First-principles data

bare W(110), reaction HfCp(NMe2)3 → Hf(C5H5)(NMe2)2* + NMe2* (HfCp(NMe2)3 = (cyclopentadienyl)tris(dimethylamido)hafnium) at a full inhibitor layer of butanal (bound by butanal → C4H7O* + ½ H2; 4.0 per nm²), 1.48 nm² cell | r2SCAN+rVV10 (remark: not checked against measurements; from a constrained structure, not a true saddle; the inhibitors move aside, over an unknown barrier) | ETS − E(separated reactants): 3.06 eV | surface reaction barrier starting from the adsorbed state: 3.76 eV | transition-state energy difference between the inhibited and uninhibited surfaces (inhibited − uninhibited, each at its best site): 6.03 eV
β-Si3N4(0001) with 6.0 NH2 and 6.0 NH per nm², reaction N-HfCl(NH2)2* + NH3 → N-Hf(NH2)3* + HCl (co-reactant's ligand exchange; following N-H* + HfCl4 → N-HfCl3* + HCl and then N-HfCl3* + NH3 → N-HfCl2(NH2)* + HCl and then N-HfCl2(NH2)* + NH3 → N-HfCl(NH2)2* + HCl; the grafted Hf is bonded to one N and three NH2 of the surface), 1.50 nm² cell | RPBE//r2SCAN+rVV10 (remark: not checked against measurements) | energy of adsorption before reaction, with negative values for bound states: -0.18 eV | E(separated products) − E(separated reactants): 1.50 eV | reaction energy ΔE, separated reactants → adsorbed products (before desorption): 0.23 eV | ΔE_des of the gaseous product: 1.27 eV
tetragonal perovskite lead(II) titanate, substitutional aluminum on the lead site | DFT-HSE06 (remark: a further charge may be stable; not checked against measurements) | maximum stable charge state: 1 e | lowest stable charge state: 0.00 e
iridium (Fm-3m), substitutional lanthanum | r2SCAN + defect scattering theory | dρ_0/dc (c → 0): 4.55 μΩ cm per at.%